Calculated properties

[MACE-MPA-0 (machine-learned potential)] Cl4CsF2KMn [I-4m2, No. 119] (remark: doubtful: the cell and its end members may not have kept one structure): mixing enthalpy with respect to I4/mmm Cs2MnF2Cl4 and I4/mmm K2MnF2Cl4 = 11.30 meV per atom